Compound & Space group & System & Method & Remark & Result \\
\hline
olivine-type Ca₂SiS₄ & - & S on the Si site (S_Si) & DD-RSH-CAM & - & E(2+/+) - E_VBM 1.63 eV; E_CBM - E(2+/+) 3.65 eV; E(+/0) - E_VBM 1.98 eV; E_CBM - E(+/0) 3.30 eV; E(0/-) - E_VBM 2.87 eV; E_CBM - E(0/-) 2.42 eV \\
zircon-type ScPO₄ & I4₁/amd & N substitutional on O (N_O) & r2SCAN with HSE06 band edges & - & E(+/0) - E_VBM 1.37 eV; E_CBM - E(+/0) 5.33 eV; E(0/-) - E_VBM 2.57 eV; E_CBM - E(0/-) 4.12 eV \\
BaYCuTe3 & Cmcm & Cu on Y's site & r2SCAN+rVV10 with HSE06 band edges & further charges may be stable & E(-/2-) - E_VBM 0.14 eV; E_CBM - E(-/2-) 1.02 eV \\
BiSb₃Te₆ & R3m & missing Te atom (v_Te), 3a site at (0, 0, 0.91) & HSE06 & further charges may be stable & E(2+/0) - E_VBM 0.42 eV; E_CBM - E(2+/0) 0.11 eV \\